tetragonal ordered W₀.₇₅Mo₀.₂₅O₃ (space group P4) / PBE+U (remark: doubtful) / harmonic mean of the directional hole effective masses 8.001 m_e